Q: What does DFT-r2SCAN give for Ge substituting for Al in CaGa3Al [I4mm] (1 in 9)?
A: The substitution energy is 0.18 eV.

Task: estimate the r2SCAN+D3(BJ)-ATM result for Lu substituting for Y (next to 3 S and 3 Se) in Y8CSe3S4 [R-3m] (1 in 16).
Answer: substitution energy 0.38 eV

Task: estimate the DFT-HSE06 result for a Mn-for-Si substitution (Mn_{Si}) (site 2 of 2) in α-strontium metasilicate [C2/c, #15] (1 out of 6).
Answer: substitution energy 5.17 eV

Q: What does optB88-vdW give for an O-for-F substitution (O_{F}) (2-fold site) in NaAgTl2F6 [R3, #146] (1 out of 18) (remark: doubtful: it includes the strain energy of another functional's geometry)?
A: The substitution energy is 2.56 eV.

Q: What does OFR2 give for an In-for-Ag substitution (In_{Ag}) in MoPd9Ag2 [P4/mmm, #123] (1 out of 4)?
A: The substitution energy is -1.77 eV.

Task: estimate the DFT-PBEsol result for a Ni-for-Cu substitution (Ni_{Cu}) in AgCuHgGeS4 [I-4, #82] (1 out of 4).
Answer: substitution energy 0.46 eV

Q: What does MACE-MPA-0 (machine-learned potential) give for As substituting for Ir in VIr3 [Pm-3m] (1 in 24)?
A: The substitution energy is 1.78 eV.

Q: What does DFT-HSE06 give for a Fe-for-Si substitution (Fe_{Si}) (site 5 of 5) in triclinic CaSi2O5 (1 out of 8) (remark: doubtful)?
A: The substitution energy is 5.98 eV.

Task: estimate the DFT-HSE06 result for a Sb-for-Si substitution (Sb_{Si}) (site 3 of 3) in Fe4TiSi3 [P4/mmm, #123] (1 out of 12).
Answer: substitution energy 4.36 eV

Q: What does DFT-r2SCAN give for an Al-for-In substitution (Al_{In}) (site 1 of 3) in Rh4NiIn5 [P4/mmm, #123] (1 out of 20)?
A: The substitution energy is -0.89 eV.

Task: estimate the r2SCAN+rVV10 result for W substituting for Al (site 2 of 2) in D022 NbAl3 [I4/mmm] (1 in 27).
Answer: substitution energy 2.78 eV

Task: estimate the DFT-r2SCAN result for an Ag-for-Cu substitution (Ag_{Cu}) (site 1 of 2) in FrRbCu2Te2 [Cm, #8] (1 out of 12).
Answer: substitution energy 0.06 eV

Task: estimate the DFT-r2SCAN result for a Cd-for-Ag substitution (Cd_{Ag}) in Ag2GaAl4 [R-3m, #166] (1 out of 8).
Answer: substitution energy 0.50 eV

Task: estimate the DFT-r2SCAN result for a Co-for-Fe substitution (Co_{Fe}) in TiFeO4 [I-4m2, #119] (1 out of 5).
Answer: substitution energy 1.15 eV

Q: What does optB88-vdW give for a C-for-N substitution (C_{N}) (next to 6 Nb) in TiNb2N3 [P-6m2, #187] (1 out of 12) (remark: doubtful: it includes the strain energy of another functional's geometry)?
A: The substitution energy is 2.17 eV.

Q: What does DFT-PBEsol give for a Ga-for-Si substitution (Ga_{Si}) in BaCa2MgSi2O8 [P-3, #147] (1 out of 6)?
A: The substitution energy is 6.09 eV.

Q: What does DFT (LDA) give for a Ge-for-Se substitution (Ge_{Se}) in Ga2Se2Te [I41md, #109] (1 out of 16) (remark: doubtful: it includes the strain energy of another functional's geometry)?
A: The substitution energy is 2.25 eV.

Q: What does DFT-PBEsol give for a Br-for-Cl substitution (Br_{Cl}) in EuBi2O4Cl [P4/mmm, #123] (1 out of 4)?
A: The substitution energy is 0.23 eV.

Task: estimate the DFT-HSE06 result for Mo substituting for Bi (site 2 of 2) in BiTaO4 [P-1] (1 in 4) (remark: doubtful: it includes the strain energy of another functional's geometry).
Answer: substitution energy 0.11 eV

Task: estimate the r2SCAN+rVV10 result for an Ag-for-Mg substitution (Ag_{Mg}) in karrooite (magnesium dititanate) [Cmcm, #63] (1 out of 6) (remark: doubtful: it includes the strain energy of another functional's geometry).
Answer: substitution energy 7.14 eV

Task: estimate the DFT-HSE06 result for As substituting for Cu (site 1 of 2) in Cu3SbSe4 [I-42m] (1 in 12) (remark: doubtful: it includes the strain energy of another functional's geometry).
Answer: substitution energy 2.45 eV

Task: estimate the r2SCAN+D3(BJ)-ATM result for a Mg-for-Zn substitution (Mg_{Zn}) (site 1 of 2) in Cd2Hg3Zn3S8 [P-4, #81] (1 out of 6).
Answer: substitution energy -1.34 eV

Q: What does MACE-MPA-0 (machine-learned potential) give for In substituting for Al in YCuAl [P31m] (1 in 9)?
A: The substitution energy is 0.16 eV.

Task: estimate the vdW-DF result for a Pt-for-Ir substitution (Pt_{Ir}) in Hf2IrAl3 [P63/mmc, #194] (1 out of 6) (remark: doubtful: it includes the strain energy of another functional's geometry).
Answer: substitution energy -0.08 eV

Task: estimate the r2SCAN+rVV10 result for a S-for-Te substitution (S_{Te}) (3-fold site) in In3Te4 [R-3m, #166] (1 out of 16).
Answer: substitution energy -0.46 eV

Task: estimate the DFT-r2SCAN result for a Zn-for-Mg substitution (Zn_{Mg}) (site 1 of 2) in CaMg6Y [P4/mmm, #123] (1 out of 24).
Answer: substitution energy -0.02 eV

Task: estimate the r2SCAN+rVV10 result for a Sb-for-Sn substitution (Sb_{Sn}) (site 2 of 2) in K3AuSn4 [Pmmn, #59] (1 out of 16).
Answer: substitution energy 0.02 eV

Q: What does DFT-PBEsol give for a Bi-for-Si substitution (Bi_{Si}) in UOs2Si2 [Fmmm, #69] (1 out of 16)?
A: The substitution energy is 3.77 eV.

Q: What does PET-OMat-S (machine-learned potential) give for a B-for-Ga substitution (B_{Ga}) (site 2 of 2) in GaAl2P3 [P3m1, #156] (1 out of 8)?
A: The substitution energy is 1.43 eV.

Task: estimate the SevenNet-l3i5 (machine-learned potential) result for Br substituting for O in RuO2 [P42/mnm] (1 in 16).
Answer: substitution energy 2.94 eV

Task: estimate the DFT-PBEsol result for a Eu-for-Sr substitution (Eu_{Sr}) in Sr2Ir3Rh [R-3m, #166] (1 out of 8).
Answer: substitution energy -1.03 eV

Task: estimate the DFT-HSE06 result for a Sn-for-Al substitution (Sn_{Al}) (site 2 of 7) in WAl4 [Cm, #8] (1 out of 24).
Answer: substitution energy 0.64 eV